| formula | symmetry | case | method | result |
|---|---|---|---|---|
| WSeTe | P-3m1, no. 164 | -1% equibiaxial strain in (0001) | rev-vdW-DF2 | energy relative to the unstrained cell 2.797 meV/atom; mean in-plane stress, positive in tension -1.926 GPa |
| SnGe3O8 | P2, no. 3 | [001] axis strained uniaxially by -2% | rigid-ion Morse (force field) | energy relative to the unstrained cell 4.591 meV/atom; uniaxial stress, positive in tension -7.414 GPa |